1. amorphous In-Ga-Zn-O (In:Ga:Zn = 1:3:2), O atom (bonded to 2 Ga and 1 Zn; 3.25 Å from the defect) at an O vacancy (charge 0; the missing O was bonded to 3 Ga; nearest metals Ga at 1.4 Å, Ga at 1.7 Å, Ga at 2.1 Å, Ga at 3.5 Å and Ga at 3.5 Å): DFT-r2SCAN (remark: not checked against measurements; a learned potential made the glass; with the core hole its sign may differ) initial-state oxygen 1s core-electron binding energy minus its mean value in the film without defects 0.31 eV, initial-state chemical shift of the O 1s XPS binding energy from the same atom's defect-free value 0.05 eV